Simulation summary

Mn_Ni substitutional defect at the Σ5 (310)[001] symmetric tilt GB in NiSi2 (fluorite), substituting for Ni 0.9 Å from the boundary plane, one solute atom per 0.92 nm² by r²SCAN (remark: not checked against measurements) -> segregation energy from a substitutional site in bulk NiSi2 (negative if bound) 0.73 eV
ruthenium interstitial embedded in the layer of an unsupported 2H-WSe2 monolayer by HSE06 (remark: the same atoms are lower as another defect; such sites, shapes and spins missed their lab check) -> net spin moment (charge -1) 1 μB, distance from the Ru atom to its nearest neighbour, W (charge -1) 2.16 Å, Bader charge of the Ru atom (charge -1) -0.14 e
amorphous In-Ga-Zn oxide (In:Ga:Zn = 2:3:1), O atom (neighbours Ga at 1.82 Å (which has 4 O), Ga at 1.86 Å (4 O), In at 2.19 Å (5 O); 3.24 Å from the defect) at an O vacancy holding one H (charge -1; as H on metal; the missing O was bonded to 1 In, 1 Ga and 2 Zn; nearest metals Zn at 1.8 Å, Zn at 1.9 Å, Ga at 2.1 Å, In at 2.4 Å and In at 3.4 Å) by LAK ΔSCF on r2SCAN geometries (remark: not checked against measurements; a learned potential made the glass; metals trap two of the electrons, and in HSE06 such forms are almost never as stable as charge +1; without the cell's charged background, about 0.2 eV higher per unit of positive charge) -> core-level O 1s binding-energy shift (relative to its element's mean in the defect-free film) 0.25 eV
amorphous multicomponent oxide with In, Ga and Zn cations in a mole ratio of 3:2:1, O atom (bonded to 2 In and 1 Ga; to 3 In and 1 Ga without the defect; 3.87 Å from the defect) at an O vacancy holding one H (charge -1; as H on metal; the missing O was bonded to 3 In; nearest metals In at 1.9 Å, In at 2.0 Å, In at 2.4 Å, In at 3.0 Å and Ga at 3.5 Å) by r²SCAN (remark: not checked against measurements; a learned potential made the glass; metals trap two of the electrons, and in HSE06 such forms are almost never as stable as charge +1; without the cell's charged background, about 0.2 eV higher per unit of positive charge; with the core hole its sign may differ) -> initial-state O 1s binding-energy shift (relative to its element's mean in the defect-free film) -0.11 eV, initial-state O 1s binding-energy shift (relative to the same atom without the defect) -0.38 eV
the aqueous cleavage of the Si-Si bond of SiH2(SiH3)-SiH3 (a cluster model of silicon) by F⁻, 4 further explicit waters, etchant at 1 mol/L, associative path by LC-ωPBE-D3(BJ)/SMD//B3LYP-D4 (remark: this method missed its lab check) -> Gibbs energy barrier at 25 °C (largest rise from the reactants or any minimum reached first) 122.0 kJ/mol, log10 of the Eyring rate per bond in s⁻¹ (25 °C, 1 mol/L of etchant) -8.6
2H-MoS2, fluorine–nitrogen complex (F_S–N_S), 2H polytype, at the measured lattice, charge -1, Cs symmetry by HSE06 -> mean distance from N to 3 Mo neighbours (for the defect's N) 1.968 Å, mean distance from F to 2 Mo neighbours (for the defect's F) 2.177 Å
the reaction HCOOH* → HCOO* + H* on Ru(10-15) precovered with 1.2 dmpd per nm², 1.69 nm² cell, dmpd: 2,4-dimethylpentadienyl by harmonic transition-state theory on rev-vdW-DF2 (remark: this method missed its lab check on clean surfaces' barriers; any barrier to entering the layer is left out) -> log10 of the reaction probability per collision from the gas (300 °C, if the layer doesn't block it) 0.0
nitrogen substituting for oxygen near the interface of amorphous HfO2 on amorphous InGa3Zn2O8, 1.1 Å into the amorphous HfO2 from interface 1, at a site bonded to 3 Hf by HSE06 (remark: one site in one model) -> net spin moment (charge state +4) 1 μB, length of the N atom's shortest bond, to O (charge state +4) 1.265 Å, intrinsic atomic orbital (IAO) charge of the N atom (charge state +4) 0.12 e, largest Hirshfeld spin of one atom, on N (charge state +4) 0.49 μB